Simulation summary

Ga₂AlN₂P (space group Imm2, No. 44) | GAM (remark: doubtful: it includes the strain energy of another functional's geometry) | formation energy from the elements -0.12 eV per atom
strontium trisulfide, film, in (100) orientation,, ~13 Å thick | HSE06 | ionization energy 5.95 eV
Rb₃K₂AgSb₂(112̄0) slab (space group R3̄m, No. 166), thickness t = 9.1 Å | r²SCAN | mean NN distance 3.200 angstrom | separation of the film's two opposite outermost atomic planes 6.690 angstrom | minimum nearest-neighbour distance 2.668 angstrom
α-iron disilicide(110) slab, thickness t = 7.6 Å | r²SCAN | surface energy σ 1.93 J/m²
Co8Pt (space group I4/mmm) | HSE06 | computed bandgap energy 0.00 eV
1T-vanadium diselenide (space group P3̄m1, No. 164), I substituting for Se, 1 out of 18 | HSE06+D3(BJ) (remark: doubtful) | net spin magnetization integrated over the cell 4.189 μ_B | highest spin magnetic moment among all atomic sites 1.635 μ_B
Sc₅SbAs₃S (space group Imm2, No. 44) | MACE-MPA-0 (machine-learned potential) | v_t (polycrystal) 3.329 km s⁻¹ | Debye temperature from elastic wave velocities 396.8 K
Hf₂Nb₂Ti₃C₇ (space group R3̄m, No. 166), Zr substituting for Hf, with 16.7% zirconium | r²SCAN | mean density of states in a window of roughly ±0.4 eV centred on E_F 0.204 states/eV per atom
Sc₄Rh₅In (space group P4/mmm, No. 123), neutral Rh monovacancy (next to 6 Rh and 8 Sc), 40-atom simulation cell | AM05 | computed energy of the lowest unoccupied state relative to the highest occupied state 0.000 eV
MgLaPdSi₂ (space group I4̄m2, No. 119) | HSEsol | mean density of states in a window of roughly ±0.4 eV centred on E_F 0.206 states/eV per atom
Ti₂MnRh₂CuGa₂ (space group P4̄m2, No. 115), neutral Mn-on-Ga antisite defect, vs. pure elements, 32 atoms/cell | r²SCAN | formation energy 1.11 eV
Sb2S3 (space group P-1), sheet, 2 layers | HSE06+D3 | E_vac − E_CBM 3.09 eV
Au₅CuSn₆ (space group P3̄1m, No. 162) | HSE06 | mean density of states in a window of roughly ±0.4 eV centred on E_F 0.309 states/eV per atom
CuPd6AuSn4 (space group P-3m1), Mg substituting for Au, 1 in 4 | HSEsol | mean density of states in a window of roughly ±0.4 eV centred on E_F 0.242 states/eV per atom
Ga2Al3As5 (space group Cm), (010) surface, 6.0 Å film | r²SCAN | surface energy σ 0.85 J/m²
Pt₃Cu (space group C2/m, No. 12), neutral N interstitial, 36-atom simulation cell, Pt-rich chemical potentials | HSE06 (remark: doubtful: it includes the strain energy of another functional's geometry) | formation energy 2.39 eV